First-principles data

Formula & Space group & System & measured & Functional & Remark & E$_{f}$ [eV] \\
\hline
alpha-MgCl$_{2}$ & - & neutral point defect Li$_{\mathrm{i}}$, 36-site supercell, μ_Mg at the Mg-rich limit & - & PBEsol+D3(BJ) & doubtful: it includes the strain energy of another functional's geometry & 1.4 \\
ordered Ta$_{0.5}$Nb$_{0.5}$N & #8 & neutral point defect Va$_{\mathrm{Ta}}$ (3-fold site), 24-atom cell, μ$_{i}$ = μ$_{i}$(pure element) & - & MACE-MPA-0 (machine-learned potential) & - & 2.0 \\
Al$_{3}$AsSb$_{2}$ & #156 & neutral point defect Sb$_{\mathrm{As}}$ (site 2 of 2), 48-atom cell, μ$_{i}$ = μ$_{i}$(pure element) & - & SevenNet-l3i5 (machine-learned potential) & - & 0.6 \\
Nb & Im-3m & neutral Nb vacancy, 32-atom cell, from the pure elements & Nb (bcc, Im-3m): vacancy formation energy 2.6 eV (positron annihilation) & GGA-PBE & - & 2.6 \\
GaNb$_{2}$C & #194 & neutral point defect Va$_{\mathrm{Ga}}$, 32-atom cell, μ$_{i}$ = μ$_{i}$(pure element) & - & SevenNet-0 (machine-learned potential) & - & 1.9 \\
hP12-WB$_{2}$ & #194 & neutral point defect Va$_{\mathrm{B}}$ (site 2 of 3), 48-site supercell, μ_B at the B-rich limit & - & GGA-PBEsol & doubtful & -0.4 \\
Ta2WTiSi4 & Pmm2 & neutral Ta vacancy (next to 6 Si, 2 Ta and 4 W), 32-atom cell, from the pure elements & - & LDA & doubtful: it includes the strain energy of another functional's geometry & 2.7 \\
Pd$_{2}$PtIrSi$_{4}$ & #6 & neutral point defect O$_{\mathrm{i}}$, 32-atom cell, μ$_{i}$ = μ$_{i}$(pure element) & - & r²SCAN & - & -1.1 \\
Al2S3 & R-3c & neutral Al interstitial, 30-atom cell, Al-rich & - & GGA-PBEsol & - & 3.0 \\
Ti$_{3}$NbSi$_{4}$ & #47 & neutral point defect Va$_{\mathrm{Si}}$ (site 1 of 2), 32-atom cell, μ$_{i}$ = μ$_{i}$(pure element) & - & GGA-PBE & - & 2.0 \\
ordered BeHf$_{0.25}$Ti$_{0.75}$Si & #10 & neutral point defect Va$_{\mathrm{Ti}}$ (site 3 of 3), 24-atom cell, μ$_{i}$ = μ$_{i}$(pure element) & - & GGA-PBEsol & - & 3.7 \\
ordered Mg$_{0.5}$Zn$_{0.5}$O & #160 & neutral point defect Va$_{\mathrm{Mg}}$, 28-atom cell, μ$_{i}$ = μ$_{i}$(pure element) & - & GGA-PBEsol & - & 8.8 \\
ZrSiC2 & P3m1 & neutral Zr vacancy (site 2 of 3), 36-atom cell, from the pure elements & - & GGA-PBEsol & doubtful: it includes the strain energy of another functional's geometry & 8.0 \\
GeBi$_{2}$Sb$_{2}$Te$_{7}$ & #156 & neutral point defect Va$_{\mathrm{Te}}$ (site 7 of 7), 48-atom cell, μ$_{i}$ = μ$_{i}$(pure element) & - & MACE-MPA-0 (machine-learned potential) & doubtful: it includes the strain energy of another functional's geometry & 1.3 \\
Sc2TaNbO8 & P2 & neutral O vacancy (site 3 of 4), 24-atom cell, from the pure elements & - & MACE-MPA-0+D3(BJ) (machine-learned potential) & - & 6.5 \\
WC-type TaN & - & neutral point defect O$_{\mathrm{i}}$, 36-site supercell, μ_N at the N-rich limit & - & r²SCAN & doubtful: it includes the strain energy of another functional's geometry & -0.1 \\
ordered Sn$_{0.125}$Ge$_{0.875}$ & #25 & neutral point defect Va$_{\mathrm{Sn}}$, 32-site supercell, μ_Sn at the Sn-rich limit & - & GGA-PBE & - & 2.2 \\
Al$_{5}$Ga$_{2}$As$_{7}$ & #1 & neutral point defect Va$_{\mathrm{As}}$ (site 2 of 4), 28-atom cell, μ$_{i}$ = μ$_{i}$(pure element) & - & revPBE & doubtful: it includes the strain energy of another functional's geometry & 3.4 \\
ordered Hg$_{0.25}$Zn$_{0.75}$S & #6 & neutral point defect Va$_{\mathrm{Zn}}$ (site 3 of 3), biaxially strained by +2% in (010) (hexagonal {11-20}), supercell of 32 atoms, referenced to the elemental phases & - & SevenNet-0 (machine-learned potential) & - & 2.9 \\
monoclinic HfO2 & P21/c & neutral Hf interstitial, 24-atom cell, O-rich & - & MACE-MPA-0 (machine-learned potential) & - & 16.7 \\
ordered Ge$_{1.5}$Si$_{1.5}$N$_{4}$ & #174 & neutral point defect Ge$_{\mathrm{i}}$, 28-atom cell, μ$_{i}$ = μ$_{i}$(pure element) & - & PET-OMat-S (machine-learned potential) & - & 4.9 \\
HfZrCN & R3m & neutral Hf vacancy, 28-atom cell, from the pure elements & - & GGA-PBE & doubtful: it includes the strain energy of another functional's geometry & 5.4 \\
ordered Ge$_{0.5}$Si$_{2.5}$N$_{4}$ & #82 & neutral point defect Va$_{\mathrm{Si}}$ (site 2 of 2), 28-atom cell, μ$_{i}$ = μ$_{i}$(pure element) & - & PBEsol+D3 & doubtful: it includes the strain energy of another functional's geometry & 10.4 \\
ordered Hf$_{0.75}$Zr$_{0.25}$O$_{2}$ & #38 & neutral point defect Va$_{\mathrm{Hf}}$ (site 1 of 2), 24-atom cell, μ$_{i}$ = μ$_{i}$(pure element) & - & GGA-PBEsol & - & 16.9 \\
zincblende AlP & - & neutral point defect Va$_{\mathrm{Al}}$, 54-site supercell, μ_P at the P-rich limit & - & GGA-PBE & - & 3.7 \\
In$_{2}$ScY$_{3}$N$_{6}$ & #47 & neutral point defect Va$_{\mathrm{In}}$, 24-atom cell, μ$_{i}$ = μ$_{i}$(pure element) & - & GGA-PBEsol & - & 4.0 \\
Ni$_{3}$Pt$_{3}$Mn$_{2}$ & #99 & neutral point defect Ni$_{\mathrm{Mn}}$ (next to 8 Ni and 4 Pt), 32-atom cell, μ$_{i}$ = μ$_{i}$(pure element) & - & GGA-PBEsol & - & 0.9 \\
ordered LiTa$_{0.5}$Nb$_{0.5}$O$_{3}$ & #38 & neutral point defect Va$_{\mathrm{O}}$ (next to 1 Nb), 30-atom cell, μ$_{i}$ = μ$_{i}$(pure element) & - & GGA-PBEsol & doubtful: it includes the strain energy of another functional's geometry & 5.5 \\
Cu$_{3}$Li & #139 & neutral point defect Va$_{\mathrm{Cu}}$ (site 2 of 2), 32-site supercell, μ_Li at the Li-rich limit & - & r²SCAN & - & 1.0 \\
ordered Sc$_{0.4}$In$_{0.2}$Al$_{0.4}$N & #160 & neutral point defect Va$_{\mathrm{In}}$, 40-atom cell, μ$_{i}$ = μ$_{i}$(pure element) & - & SevenNet-l3i5+D3(BJ) (machine-learned potential) & - & 3.0 \\
CdPbPF & #129 & neutral point defect Cd$_{\mathrm{Pb}}$, 32-atom cell, μ$_{i}$ = μ$_{i}$(pure element) & - & rVV10 & - & 0.8 \\
ordered Mg$_{0.5}$Zn$_{0.5}$Te & #160 & neutral point defect Te$_{\mathrm{Zn}}$ (site 2 of 2), 32-atom cell, μ$_{i}$ = μ$_{i}$(pure element) & - & PET-OMat-S (machine-learned potential) & - & 2.4 \\